First-principles data

With r²SCAN+rVV10, we obtain for Sr2GeTe4 (Ama2) a m*h,a of 0.75 mₑ, a hole eff. mass (b direction) of 0.96 mₑ and a hole effective mass along [001] of 2.3 mₑ. With r²SCAN+rVV10, we obtain for monoclinic K2La2SnS6 (C2/m, monoclinic) a hole mass 7° off the bc-plane normal of 1.9 mₑ, a hole eff. mass (b direction) of 1.9 mₑ and a hole mass 7° off the c-axis of 6.8 mₑ. Calculations on monoclinic Rb2CaPu3O12 (C2, monoclinic) with DFT-r2SCAN yield a hole eff. mass (b direction) of 4.0 mₑ. Calculations on monoclinic Cs4PbO4 (P21/c, monoclinic) with r²SCAN+rVV10 yield a m*h (6° off [10−1]) of 17 mₑ, a hole eff. mass (b direction) of 18 mₑ and a m*h (7° off [101]) of 21 mₑ.